{"formula": "cubic Y4RhH12", "sg": "No. 229", "xc": "r²SCAN", "density [g/cm³]": 4.67, "atomization energy per atom [eV/atom]": 3.41, "density of states at the Fermi level [per eV per atom]": 0.232}
{"formula": "K2Te3", "sg": "Pnma", "xc": "r2SCAN+rVV10", "density [g/cm³]": 4.16, "formation energy with respect to competing phases [meV/atom]": -29, "atomization energy per atom [eV/atom]": 2.73}
{"formula": "tetragonal MgGa2GeSb4", "sg": "No. 82", "xc": "r²SCAN", "density [g/cm³]": 4.98, "formation energy with respect to competing phases [meV/atom]": 62, "atomization energy per atom [eV/atom]": 2.84}
{"formula": "monoclinic Sr3CaB8O16", "sg": "No. 3", "xc": "r²SCAN", "density [g/cm³]": 3.20, "formation energy with respect to competing phases [meV/atom]": 10, "atomization energy per atom [eV/atom]": 6.54}